rev-vdW-DF2 gives Ge₂As₂Te₅ (P3̄m1) (+1% [112̄0] uniaxial strain, lateral dimensions fixed) a mean nearest-neighbour (NN) spacing of 2.915 angstrom, a shortest Ge–X distance (X in the first shell) of 2.955 angstrom and a largest Ge–ligand distance in the first coordination shell of 2.997 angstrom.